monoclinic GaAl3N4 in Pm, Si(Al) defect, site 1b at 1.0 0.5 0.5, in the growth that favours it most / r²SCAN with HSE06 band edges / formation energy for EF in the middle of the band gap: -0.23 eV
orthorhombic BaAg3Al2(001) surface in Cmcm, BaAg3-terminated, with 2 Al beneath / DFT-r2SCAN / WF: 3.00 eV
orthorhombic Tm3B5O12 in Pmna, Cl(O) defect, site 4h at 0 0.24 0.93, in the growth that favours it most / r²SCAN with HSE06 band edges / formation energy for EF in the middle of the band gap: 2.41 eV
hexagonal YMgAg in P-62m, dilute-limit Pd incorporation / DFT-r2SCAN (remark: it replaces Ag; with a chemical potential of -0.63 eV for the replaced atom) / impurity solution energy relative to its pure element: -1.84 eV
orthorhombic perovskite scandium orthoaluminate, Zr(Sc) defect / r²SCAN with HSE06 band edges (remark: further charges may be stable) / unpaired-spin count for q = +1: 0.00 / unpaired-spin count for q = 0: 1
triclinic Gd3(BO3)S3(001) surface in P-1, S-terminated, with S and Gd beneath, from the bulk band edges / DFT-HSE06 / electron affinity: 4.53 eV
Ag2CdSnSe2S2 in Fmm2, S vacancy / r²SCAN+rVV10 with HSE06 band edges (remark: further charges may be stable) / no-phonon line energy for hole trapping by the defect in charge state +1: 0.47 eV / reorganisation energy λ for hole capture by a centre of charge +1: 0.17 eV / avg. phonon energy (h⁺ capture at q = +1): 16 meV / Huang–Rhys factor (lower bound) for hole capture in the +1 charge state: 10.8 / classical NMP hole-capture barrier (initial charge state +1): 0.13 eV / photoluminescence peak energy for radiative recombination of a valence-band hole with the defect in charge state +1: 0.30 eV
orthorhombic CuAlSeS in I212121, Mg(Cu) defect / r²SCAN with HSE06 band edges / charge-state transition level (1+/1−) referenced to the VBM: 2.47 eV / charge-state transition level (1+/1−) under the CBM: 0.15 eV
monoclinic SrTi(PO4)2(001) surface in C2/m, terminated by a half layer of Sr, with O beneath, from the bulk band edges / DFT-HSE06 / electron affinity: 1.20 eV
Sb2S0.75Se2.25 in Pnma, random substitutional alloy / DFT-HSE06 / computed electronic band gap: 1.55 eV
YAl7N8 in Cm, N vacancy, site 2a at 0.7 0 0.01 / DD-RSH-CAM (remark: further charges may be stable) / acceptor ionization energy (0/1−): 4.68 eV / charge-state transition level (0/1−) under the CBM: 0.55 eV
Ni3Ge0.5Ga0.5 in Pm-3m, random substitutional alloy / DFT-r2SCAN / mean abs. μ_spin in Ni spheres: 0.26 Bohr magnetons
orthorhombic NiTi2O5(001) surface in Cmcm, terminated by a half layer of NiO, with O beneath, from the bulk band edges / r²SCAN+U / electron affinity: 3.43 eV
Li8N2Te in I41md, Eu on Li's site, site 8b at 0 0.15 0.18, in the growth that favours it most / r²SCAN with HSE06 band edges / defect formation energy at the valence band maximum (q = +2): -1.10 eV / defect formation energy at the valence band maximum (q = +1): -0.17 eV / defect formation energy at the valence band maximum (q = 0): 2.96 eV
tetragonal BaTiO3 in P4mm, Cu on Ba's site / DD-RSH-CAM (remark: By its imaginary polar vibration the perfect crystal would distort at 0 K, and these numbers are for the undistorted form) / emission bandwidth at 300 K for electron capture by a center of charge +1: 0.81 eV
tetragonal AgIn3As2Te2(101) surface in P-4m2, As-terminated, with In and Te beneath / r²SCAN+rVV10 / WF: 5.46 eV
tetragonal Zr4CN(110) surface in I41md, terminated by 2 Zr, with CN beneath / DFT-r2SCAN / WF: 3.14 eV
orthorhombic Sr2MnSb2(101) surface in Pnma, terminated by 2 Sr, with 2 Mn, 2 Sr, Sb, 2 Sb, 2 Sr, 2 Sb, Sr2Sb2, SrSb2 and MnSb3 beneath / r²SCAN+rVV10 / offset of the empty surface band minimum below the bulk CBM: 0.28 eV / half the trace of the surface stress tensor (tensile positive): -0.1 N/m
monoclinic BiIn2GaS6 in P21/m, Va(Ga) defect, in the growth that favours it most / r²SCAN+rVV10 with HSE06 band edges (remark: further charges may be stable) / defect formation energy at the valence band maximum (q = -3): 6.66 eV
monoclinic HfO2 in P21/c, Lu on Hf's site next to S on O's site / DFT-HSE06 (remark: Lu_Hf–S_O(+7) may not be converged; a level of Lu_Hf–S_O may be missing) / total magnetic moment in charge state +7: 0 Bohr magnetons
rhombohedral ScInS2 in R-3m, Sn(In) defect, in the growth that favours it most / r²SCAN with HSE06 band edges / formation energy for EF in the middle of the band gap: 0.96 eV
orthorhombic caesium tetrathiomolybdate(101) surface in Pnma, terminated by 2 S, with Cs beneath, from the bulk band edges / DFT-HSE06 / electron affinity: 3.44 eV
monoclinic zirconium(IV) oxide in P21/c, N(O)–F(i) / DFT-HSE06 (remark: N_O–F_i(0) can rearrange into a lower defect; N_O–F_i can rearrange into a lower defect) / metastable charge-state transition level (1+/0) referenced to the VBM: 0.83 eV / metastable donor ionization energy (1+/0): 4.38 eV / metastable acceptor ionization energy (0/1−): 2.89 eV / metastable charge-state transition level (0/1−) under the CBM: 2.31 eV
monoclinic iron thiochromite(20-1) surface in C2/m, S-terminated, with Cr beneath / DFT-r2SCAN / WF: 5.02 eV
zinc-blende aluminium arsenide, O(As)–Va(Al) / DFT-HSE06 (remark: v_Al can rearrange into a lower defect) / pairing energy (energy cost of separating the pair) for EF at midgap: 2.33 eV / pairing energy (energy cost of separating the pair) for EF at the CBM: 1.32 eV / pairing energy (energy cost of separating the pair) for neutral defects: 2.69 eV
Ba3Sc2Cr2As2O5 in I4/mmm, neutral Cr vacancy, Cr-rich / DFT-r2SCAN / formation energy E_f: 1.23 eV
trigonal Bi4SnS7 in P-3m1, Va(Bi) defect, site 2d at 1/3 2/3 0.16 / r²SCAN+rVV10 with HSE06 band edges (remark: further charges may be stable) / unpaired-spin count for q = +2: 1 / unpaired-spin count for q = +1: 0.00 / unpaired-spin count for q = -3: 0.00
SrAl2O4 in P63, Cr on Al's site, site 6c at 0.02 0.34 0.31, in the growth that favours it most / r²SCAN with HSE06 band edges / formation energy for EF in the middle of the band gap: 1.10 eV
Ga2V2O7 in C2/c, (10-1) surface, ending in 2 O over V (out of GaV), Ga (out of GaV) and O / r²SCAN+U / half the trace of the surface stress tensor (tensile positive): 0.3 N/m
wadeite (K2ZrSi3O9), Va(K) defect / DFT-HSE06 (remark: further charges may be stable) / charge-state transition level (1+/0) referenced to the VBM: 0.60 eV / donor ionization energy (1+/0): 6.08 eV / acceptor ionization energy (0/1−): 0.61 eV / charge-state transition level (0/1−) under the CBM: 6.07 eV
monoclinic Cu10Te4S13 in Cm, H(i) defect / r²SCAN with HSE06 band edges / no-phonon line energy for hole trapping by the defect in charge state 0: 0.87 eV / reorganisation energy λ for hole capture by a centre of charge 0: 0.13 eV / avg. phonon energy (h⁺ capture at q = 0): 21 meV / Huang–Rhys factor (lower bound) for hole capture in the 0 charge state: 5.9 / classical NMP hole-capture barrier (initial charge state 0): 1.09 eV / photoluminescence peak energy for radiative recombination of a valence-band hole with the defect in charge state 0: 0.74 eV
cubic HoTl3(111) surface in Pm-3m, HoTl3-terminated, with HoTl3 beneath / DFT-r2SCAN / out-of-plane displacement of outer holmium atoms (positive away from the slab centre): -0.21 Å / out-of-plane displacement of outer thallium atoms (positive away from the slab centre): 0.26 Å